[DFT-HSE06] K2NiF4-type Ba2ZrO4, indium on the zirconium site, sublattice concentration 1/5: substitution energy = 8.42 eV
[MACE-MPA-0 (machine-learned potential)] ruthenium aluminum boride Ru3Al2B2 [Cmmm], silicon on the aluminum site, sublattice concentration 1/10: substitution energy = 0.33 eV
[PET-MAD-S 1.6 (machine-learned potential)] cobalt gallium carbide Co3GaC [Pm-3m], silicon on the gallium site, sublattice concentration 1/7: substitution energy = 0.02 eV
[DFT-r2SCAN] Na10SrSn12 intermetallic [I-43m], indium on the tin site, sublattice concentration 1/24 (remark: doubtful): substitution energy = 0.74 eV
[DFT-r2SCAN] Ag2Ga2STe3 [C2], As substituting for Te (site 1 of 2), 1 in 12: substitution energy = 0.98 eV
[DFT-r2SCAN] titanium vanadium carbide Ti3VC2 [P63/mmc], tungsten on the vanadium site, sublattice concentration 1/8 (remark: doubtful): substitution energy = -1.45 eV
[DFT-PBEsol] Zr5CoSb3 [P63/mcm], Cu substituting for Co, 1 in 4: substitution energy = -0.08 eV
[rVV10] Ta3WS7Se [Cm], Br substituting for S (site 2 of 7), 1 in 21: substitution energy = -0.13 eV
[PET-OMat-S (machine-learned potential)] Pb3SSeTe [P3m1], bismuth on the selenium site (site 2 of 2), sublattice concentration 1/6: substitution energy = 1.89 eV
[DFT-PBEsol] NbW2Mo intermetallic [F-43m], titanium on the tungsten site (next to 4 Mo and 4 W), sublattice concentration 1/16: substitution energy = -0.13 eV
[SOGGA11] double perovskite Sr2AlTaO6 [Fm-3m], As substituting for O, 1 in 24: substitution energy = 7.86 eV
[DFT-r2SCAN] CsCl-type RuSi, rhodium on the silicon site, sublattice concentration 1/16: substitution energy = 2.09 eV